| formula | symmetry | system | functional | remark | result | experiment |
|---|---|---|---|---|---|---|
| Zr5IrSb3 | P63/mcm | (0001) surface | r2SCAN | - | E$_{surf}$ 1.36 J m⁻² | - |
| CuNb$_2$Ti | P4/nmm | - | isotropic Eliashberg theory in r2SCAN | - | isotropic Eliashberg T$_c$ 9.7 K | - |
| GaS$_2$ | R3m | - | rev-vdW-DF2 | the magnetic order is undecided | total magnetic moment per atom 0.13 Bohr magnetons per atom | - |
| SnIn$_3$MgYN$_6$ | P2$_1$ | - | r2SCAN | - | bulk modulus 132 GPa | - |
| ordered K$_{1.5}$Na$_{0.5}$MgGeO$_4$ | Pca2$_1$ | - | r2SCAN+rVV10 | - | total magnetic moment per atom 0.00 Bohr magnetons per atom | - |
| Pt$_3$ZnO$_4$ | P-43n | - | r2SCAN | - | volumetric mass density 12.59 g/cm3; energy relative to the most stable decomposition products 156 meV per atom; total density of states (TDOS) at E$_F$ 0.32 per eV per atom | - |
| Be$_2$PH | Pm | - | r2SCAN+rVV10 | - | volumetric mass density 1.89 g/cm3; energy relative to the most stable decomposition products 11 meV per atom; E$_{coh}$ 3.65 eV per atom | - |
| Sr3PbO4 | R3m | (10-11) surface | r2SCAN | may be polar | E$_{surf}$ 0.54 J m⁻² | - |
| Sn$_6$GeO$_8$ | F-43m | - | r2SCAN | - | enthalpy of formation -1.45 eV per atom | - |
| (111) pyrite-type GeO$_2$ surface | - | - | r2SCAN | - | ionization potential 8.27 eV | - |
| La5Pb2Ge2 | Cmce | - | r2SCAN | the magnetic order is undecided | largest atomic magnetic moment 0.16 Bohr magnetons; magnetization 0.04 T; modulus of the electron spin polarization P(E$_F$) 47 % | - |
| NaVO3 | R-3 | - | r2SCAN+rVV10 | - | bulk modulus 99 GPa | - |
| Sc$_2$Mn$_5$S$_8$ | I-4m2 | - | r2SCAN | - | cell volume per atom 22.9 Å3/atom | - |
| Cd$_2$CN$_2$F$_2$ | P-3m1 | wavelength: 248, thickness: 2000, diameter: 50, bias: 3, gap: HSE06, bands: semilocal | a photodiode's simulation (drift-diffusion, with HSE06's gap and AMSET on r2SCAN's bands) | - | photodiode 3 dB bandwidth 1.18 GHz; quantum efficiency at a wavelength of 248 nm 99 %; η × f$_{3dB}$ 1.17 GHz; saturation current density J$_{sat}$ 100.2 A/cm² | - |
| FeLaGe$_2$O$_7$ | P2$_1$/c | - | r2SCAN+U | - | shear modulus G 54 GPa; elastic modulus (E) 143 GPa | - |
| Na4CdP2 | Pmn21 | - | HSE06 | - | calculated E$_{gap}$ 0.66 eV | - |
| TiNiCu$_2$O$_4$ | P2/c | - | r2SCAN+U | - | bulk modulus 154 GPa | - |
| AlInZnO$_4$ | Cmcm | - | G0W0 from r2SCAN (with r2SCAN's spin-orbit coupling added) | - | calculated direct QP gap (G₀W₀+SOC) 4.22 eV; calculated offset of the smallest direct gap above the band gap in G0W0 with SOC 0.18 eV | - |
| WO$_3$ | C2 | - | r2SCAN | - | enthalpy of formation -2.30 eV per atom | WO3 (P21/c): formation enthalpy = -195.7 kcal/mol, or -2.122 eV/atom (298 K) |
| Bi$_2$CdCa$_2$ | Pm | - | r2SCAN | - | total magnetic moment per atom 0.00 Bohr magnetons per atom | - |
| (01-18) RhSm$_2$Ca$_5$ surface | R-3m | - | r2SCAN | - | E$_{vac}$ − E$_F$ 3.10 eV | - |
| Y4C7 | P21/c | - | r2SCAN | - | phonon mean free path at 50% cumulative lattice thermal conductivity at 300 K (BTE, r2SCAN) 41.6 nm; four-phonon scattering fraction for heat-carrying modes at 300 K from the Boltzmann transport equation with r2SCAN 5.9 % | - |
| LuHf3NiRh3Bi4 | R3m | (11-20) surface, no spin | r2SCAN+rVV10 | - | E$_{vac}$ − E$_F$ 4.19 eV | - |
| VTlTeO$_6$ | Cc | temperature: 300 | Boltzmann equation in the hybrid HSE06 | - | orientation-averaged phonon thermal conductivity at 300 K calculated with the HSE06 hybrid functional 1.73 W/m·K; smallest eigenvalue of κ$_{lat}$ (HSE06, phonon BTE, T = 300 K) 1.50 W/m·K; HSE06 Boltzmann-transport lattice thermal conductivity anisotropy (highest/lowest direction) at 300 K 1.25; average frequency-normalised phonon broadening at 300 K at the HSE06 level 6.7 %; relative coherence contribution to the lattice thermal conductivity at 300 K (BTE, HSE06) 37.45 % | - |
| Sc(C$_2$H$_3$O$_3$N$_2$)(OH)F | P-1 | - | HSE06 | - | electronic contribution to the dielectric constant 1.99; frequency of the softest optical mode at the Brillouin-zone center 19 cm-1; highest phonon frequency at Γ with the non-analytical term correction 3763 cm-1 | - |
| RhTe | R-3m | - | r2SCAN, for the best-conducting or the mean polarisation | above a zero of ε1 at 1.20 eV that is too damped to count | lowest plasmon excitation energy (polarization-averaged or polarized along the best-conducting direction) 18.69 eV | - |
| (001) alpha-Co$_2$Si surface | - | - | r2SCAN | - | E$_{vac}$ − E$_F$ 4.61 eV | - |
| AlSb | F-43m | - | r2SCAN with the gap of HSE06, with independent particles | - | largest principal refractive index at 1550 nm 3.17 | - |
| NaAlSi$_6$OC$_4$N$_{14}$ | P1 | - | PBE0 | - | static relative permittivity 5.8 | - |
| Sn3SbTe2 | P-3m1 | - | r2SCAN+rVV10 | - | spin polarization of the current (negative for minority spin) 0.00 %; root mean square Fermi velocity 7.62 10⁵ m/s; ω$_p$,min over all directions 4.84 eV; resistivity × mean free path (ρλ) 17.7 10⁻¹⁶ Ω m²; best-axis ρλ product 17.5 10⁻¹⁶ Ω m²; ρλ along the worst axis 18.0 10⁻¹⁶ Ω m² | - |
| Ga$_3$In$_2$O$_6$N | P6$_3$mc | temperature: 300 | Boltzmann equation in r2SCAN | - | average κ$_L$ (r2SCAN, 300 K) 20.5 W/m·K; κ$_{lat}$ along the lowest-conductivity axis (T = 300 K, BTE, r²SCAN) 15.39 W/m·K; κ$_L$ anisotropy (max/min) at 300 K from the r²SCAN phonon BTE 1.50; average phonon broadening relative to mode frequency at 300 K from the BTE with the r2SCAN functional 1.35 %; wave-like tunneling fraction of the lattice thermal conductivity at 300 K from the Boltzmann transport equation with r2SCAN 1.43 % | - |
| GaIn$_2$SiSe$_3$ | P-3m1 | - | HSE06+D3 | - | cell volume per atom 25.5 Å3/atom | - |